DFT results

Zn₃Al (space group P4/mmm, #123), Cu at the Zn position (CuZn) (next to 4 Al and 8 Zn), 1 in 24 by LDA (remark: doubtful: it includes the strain energy of another functional's geometry) → energy of substitution -0.36 eV
(100) Ag₅Sn surface (space group Cmmm, #65), 8.4 Å film by LDA (VWN) (remark: doubtful: it includes the strain energy of another functional's geometry) → γ_surf 1.10 J/m2
Mg3ScNi4 (space group P4/mmm) by HSE (remark: doubtful: it includes the strain energy of another functional's geometry) → formation energy from the elements -0.25 eV atom⁻¹
(11-20) ZrAuIn surface (space group P6₃/mmc, #194), 4.8 Å film by HSE → computed electronic band gap 0.00 eV
Hf2TiTe6 (space group R-3), sheet, 1 layer by HSE06+D3(BJ) (remark: doubtful: the k-mesh, or the interpolation on it, may be too coarse) → density of states within about 0.2 eV of the Fermi energy 0.222 states/eV per atom
Ni₃CoPt₂ (space group Pm, #6) by r²SCAN → density 13.91 g cm⁻³, average nearest-neighbor distance 2.523 Å, unit cell dimension a 6.344 Å, unit-cell edge length b 2.645 Å, c 8.897 Å, conventional-cell β 90.59 deg
(001) HfGe surface (space group Cmcm, #63), 9.6 Å film by r2SCAN+D3(BJ)+SOC → work function Φ 3.62 eV
GeSi₄C₄Sn (space group Cm, #8) by r²SCAN → unit cell dimension a 5.566 Å, unit-cell edge length b 17.91 Å, c 3.106 Å
B2 PdAl (space group Pm-3m), Co substituting for Al, 1 in 16 by r²SCAN → density of states within about 0.4 eV of the Fermi energy 0.320 states/eV per atom, spin polarisation of the electronic states near the Fermi level -3.17 %, maximum site-projected spin moment 2.094 μ_B
(11-20) CoCuSn₄ surface (space group R-3m, #166), 4.4 Å film by SOGGA (remark: doubtful: it includes the strain energy of another functional's geometry) → γ_surf 0.92 J/m2
YTlGeBr₆, (11-20) film, about 14 Å thick (on the ordered crystal's own axes), with Cl for the outermost Br by HSE → ionization potential (IP) 6.84 eV
InAl₇P₄As₄ (space group Pm, #6), neutral As self-interstitial (Asᵢ), 32-atom cell, from the pure elements by WC (remark: doubtful: it includes the strain energy of another functional's geometry) → E_form 3.11 eV
Ba8Pd3P (space group R-3m) by GGA-PBEsol → density of states within about 0.4 eV of the Fermi energy 0.795 states/eV per atom
TiPbO4 (space group I41md) by DD-RSH-CAM → computed largest Eg near the Fermi energy 3.136 eV, computed gap between the highest occupied and lowest unoccupied levels 3.136 eV
Ti₂WCu (space group P4/mmm, #123), neutral Ti antisite on the Cu site (TiCu), 32-atom cell by GGA-PBEsol → density of states within about 0.4 eV of the Fermi energy 1.008 states/eV per atom
NaICl₂ (space group R-3m, #166) by GW (G₀W₀@r2SCAN) → computed largest Eg near the Fermi energy 4.159 eV, computed gap between the highest occupied and lowest unoccupied levels 4.159 eV